First-principles data

1. InGaS2 (I4/mcm, #140), initially P4/ncc: rev-vdW-DF2 energy relative to the P-6m2 phase -32.30 meV atom⁻¹
2. MgZn3S4 (P3m1, #156), under biaxial strain of +2% in the (0001) plane: MACE-MPA-0+D3(BJ) (machine-learned potential) total energy per atom referenced to zero strain 6.618 meV atom⁻¹, average in-plane normal stress (+ tensile, − compressive) 2.555 GPa
3. Zn5SSe2Te2 (R3m, #160), under uniaxial strain of +2.4% in the [11-20] direction: PET-MAD-S 1.6 (machine-learned potential) cell volume per atom 24.6 Å³/atom
4. GaAlN2 (P3m1, #156), under biaxial strain of -3% in the (0001) plane: vdW-DF2 directional harmonic mean hole mass ⟨1/mh*⟩⁻¹ 0.664 m₀
5. SnPb3O4 (I4mm, #107), +2.4% (001) biaxial strain, out-of-plane dimension fixed: GW (G0W0 from PBE) calculated energy band gap 1.65 eV
6. WMoS3Se (P3m1, #156), at 2 gigapascals: PBE0@PBE calculated lowest direct bandgap 3.011 eV
7. BaCaZr2O6 (Cmmm): MS2 (remark: doubtful: it includes the strain energy of another functional's geometry) energy relative to the P4/mmm phase -13.01 meV atom⁻¹
8. GdRuNiSi2 (I-4m2), +0.75% uniaxial strain along [001]: SevenNet-l3i5 (machine-learned potential) total energy per atom referenced to zero strain 0.345 meV atom⁻¹, uniaxial stress (+ tensile, − compressive) 0.914 GPa
9. Sn7Ge3Si2 (P3m1, #156), under uniaxial strain of -1.6% in the [1-100] direction: GFN1-xTB (tight binding) total energy per atom referenced to zero strain 1.214 meV atom⁻¹, uniaxial stress (+ tensile, − compressive) -0.782 GPa
10. Li2Ni2SnO6 (Cmce): PBE+U cell volume per atom 10.8 Å³/atom
11. InGa7Te3Se5 (P3m1), +2.25% shear strain between [11-20] and [0001]: PBE+D3(BJ) calculated energy band gap 0.27 eV
12. C, sheet, +1.5% in-plane biaxial strain: LDA total energy per atom referenced to zero strain 15.19 meV atom⁻¹, average in-plane stress (tensile positive) 6.041 N/m